{"compound": "a-HfO2 at 6.7 OH nm⁻² with surface-bound O-Co(C5H5)* from the CoCp2 + O-H* ligand-exchange step with cyclopentadiene elimination", "system": "reaction Co(C5H5)* + H2 → CoH* + CpH, supercell area of 1.19 nm²", "method": "r²SCAN+rVV10", "remark": "not checked against measurements; a spin crossing wasn't calculated; its electronic state is in doubt; one patch of a glass that a learned potential made; the precursor's own reaction is doubtful; the reference surface relaxed to a lower form", "ETS − E(separated reactants) [eV]": 1.21}
{"compound": "bare copper(111)", "system": "reaction [C7H7N]H* + Ru(EtCp)2 → [C7H7N]Ru(EtCp)* + EtCpH (Ru(EtCp)2 = bis(ethylcyclopentadienyl)ruthenium) at a full inhibitor layer of p-toluidine (bound by toluidine → C7H8N* + ½ H2; 4.0 per nm²), less one molecule per cell,, 1.48 nm² supercell, gas pressure 10 Pa", "method": "transition-state theory on optB88-vdW//r²SCAN+rVV10", "remark": "not checked against measurements; a lower path may exist; a spectator ligand has slipped on or left its metal; with estimated vibrations", "log10 of the site-normalised net rate (s⁻¹) at 150 °C, parallel reactions not considered": -14.7, "log10 of the site-normalised net rate (s⁻¹) at 250 °C, parallel reactions not considered": -12.0, "log10 of the site-normalised net rate (s⁻¹) at 350 °C, parallel reactions not considered": -10.1}
{"compound": "O-terminated TiN(111) with 1 ML O on the sites of the next N layer and H on 1/3 of the O atoms", "system": "reaction O-[C6H11]* + Ru(EtCp)2 → O-Ru(EtCp)* + [C6H11]EtCp (Ru(EtCp)2 = bis(ethylcyclopentadienyl)ruthenium) at a full inhibitor layer of 3-hexyne (bound by hexyne + H* → C6H11*; 3.1 per nm²), less one molecule per cell,, 1.62 nm² supercell, gas pressure 10 Pa", "method": "transition-state theory on rev-vdW-DF2//r²SCAN+rVV10", "remark": "not checked against measurements; a surface atom is drawn up, over an unknown barrier; from a constrained structure, not a true saddle; other bonds change too; with estimated vibrations", "log10 of the forward rate constant from the adsorbed state (s⁻¹) at 250 °C": -38.5}
{"compound": "bare ruthenium(0001)", "system": "Si(NCO)4 adsorbed, supercell area of 1.01 nm²", "method": "rev-vdW-DF2//r²SCAN+rVV10", "remark": "this method missed its lab check on desorption", "energy change on adsorption of the intact molecule (negative if bound) [eV]": -2.38}
{"compound": "bare tungsten(110)", "system": "reaction MoCl5 → MoCl4* + Cl* at a full inhibitor layer of butylsilane (bound by SiH3(nBu) → SiC4H11* + ½ H2; 4.7 per nm²), 1.48 nm² supercell, gas pressure 10 Pa", "method": "transition-state theory on r²SCAN+rVV10", "remark": "not checked against measurements; from a constrained structure, not a true saddle; other bonds change too; the adsorbed precursor is ionized, so this holds only at about one per cell; the inhibitors move aside, over an unknown barrier; the top is only an upper limit; the top may be a constrained point on the way into the layer; with estimated vibrations", "log10 of the site-normalised net rate (s⁻¹) at 250 °C, parallel reactions not considered": 0.5, "log10 of the site-normalised net rate (s⁻¹) at 400 °C, parallel reactions not considered": 0.2, "log10 of the site-normalised net rate (s⁻¹) at 550 °C, parallel reactions not considered": 0.0}
{"compound": "dried a-SiO2 with strained, exposed Si sites and 1.4 free OH/nm²", "system": "bis(ethylcyclopentadienyl)ruthenium adsorbed on a full inhibitor layer of butanethiol (bound by BuSH → C4H9S* + H*; 0.7 per nm²), supercell area of 1.45 nm²", "method": "r²SCAN+rVV10", "remark": "one patch of a glass that a learned potential made; the slab has a lower form", "nearest-neighbour distance from the molecule's Ru to surface H [Å]": 2.56, "vertical distance of the precursor's Ru above the undisturbed layer's highest heavy atom [Å]": 1.6, "q_Bader of the adsorbed molecule [e]": 0.07}